Simulation summary

Compound & Symmetry & Case & Theory & Remark & Shortest distance from O to its first shell of neighbours [Å] & Longest distance from O to its first shell of neighbours [Å] \\
\hline
sodium zinc arsenate & I$\bar{4}$, #82 & +2% [100] uniaxial strain, lateral dimensions fixed & r²SCAN & doubtful: two programs disagree under PBEsol & 1.693 & 1.695 \\